First-principles data

formula, symmetry, case, method, remark, electronic density of states near the Fermi level (within about 0.4 eV) [states/eV per atom]
rhombohedral Zn4CuAu2, R-3m, -, r2SCAN, doubtful, 0.244
monoclinic NiMoB2, P21/m, "neutral hydrogen at an interstitial site (H_i), 32-atom host supercell", HISS, -, 0.183
tetragonal Al3Ga4Ba, P4/mmm, "substitutional zinc on the aluminum site (Zn_Al) (8-fold site), 16.7% Zn-doped", PBEsol, "doubtful: the k-mesh, or the interpolation on it, may be too coarse", 0.254
hexagonal Nb2BAs, P63/mmc, "substitutional antimony on the arsenic site (Sb_As), 1 in every 8 substituted", r2SCAN, -, 0.294
tetragonal SnIrBaGe, P4/nmm, "substitutional rhodium on the iridium site (Rh_Ir), 1 in every 8 substituted", r2SCAN+D3(BJ), -, 0.381
orthorhombic AlPd2, Pnma, "substitutional lithium on the aluminum site (Li_Al), 1 in every 8 substituted", PBEsol, -, 0.352
rhombohedral Bi2AsSe, R-3m, -, vdW-DF3-opt2, -, 0.526
Zr2Si, I4/mcm, "Y substituting for Zr, 6.25% Y", LDA, -, 0.695
monoclinic AuRhP2O8, C2/m, -, PBEsol, -, 0.444
tetragonal SnGa3Ag12, P4/mmm, "neutral silver antisite on the gallium site (Ag_Ga) (site 1 of 2), 32-atom host supercell", PBEsol, doubtful, 0.333
orthorhombic SnPt5, Cmmm, -, HSE03, -, 0.652
InAl5P4Sb2, P3m1, -, PBEsol, -, 0.113